First-principles data

At the HISS level, V_In + 2 H near the a-HfO₂/a-In₂O₃ interface (3.0 Å into the amorphous In2O3 from interface 1) (remark: one site in one model; a metastable level in HSE06; includes a wider rearrangement of the stack; a broken-symmetry spin state; the same calculation in HSE06 missed its lab check) shows a (+5/+4) charge transition level above the a-In₂O₃ VBM of 1.77 eV and a (+4/+3) charge transition level above the a-In₂O₃ VBM of 1.00 eV.